Formula & Space group & Functional & Remark & Energy of mixing from K2NaLuF6 and Cs2NaLuF6 in the I4/m structure [meV/atom] \\
\hline
LuNaKCsF$_{6}$ & I-4, no. 82 & HSE06 & doubtful: the cell and its end members may not have kept one structure & 9.815 \\